Simulation summary

We ran r2SCAN on monoclinic ordered CdTe0.5S0.5Se2 (space group C2/m) (1 + 1 superlattice) and found that its density of states within about 0.4 eV of the Fermi energy is 0.154 states/eV per atom. We ran MACE-MPA-0 (machine-learned potential) on tetragonal CuIrTi4 (space group P4/mmm) and found that its V/N is 15.5 Å^3/atom. We ran r2SCAN on monoclinic Mo3NbTa2 (space group C2/m) and found that its lattice parameter along the a axis is 10.22 Å, its lattice parameter b is 3.211 Å, its length of lattice vector c is 6.485 Å, its mass density is 12.28 g/cm3, its mean nearest-neighbour distance is 2.752 Å and its lattice parameter β (conventional cell) is 109.4 °. When tetragonal GaNi4FeMnSi (space group P4/mmm) (3 + 3 superlattice) is calculated with HSEsol, the net magnetic moment μ is 1.09 μ_B/atom. When monoclinic ordered Ag2SiTe0.5S0.5Se2 (space group Cm) (1 + 1 superlattice) is calculated with LAK, the onset energy of strong light absorption (abs. coeff. 10/μm) is 2.368 eV, the power reflection coefficient at 589 nm is 26.49 %, the real part of the complex refractive index at 589 nm is 3.108, the absorption index k at 589 nm is 0.190, the real part of the complex refractive index at 193 nm is 2.056 and the absorption index k at 193 nm is 1.549. We ran HSE06 on a 2D slab of SnPbSe2 (remark: doubtful) and found that its E_vac − E_CBM is 4.98 eV. When monoclinic MgCaSrBa (space group Pm) (2 + 2 superlattice) is calculated with r2SCAN, the heat of formation is -0.01 eV per atom. When tetragonal ordered InAs0.5P0.5 (space group P4/mmm) (1 + 1 superlattice) is calculated with r2SCAN, the Debye temperature from elastic constants is 290.4 K.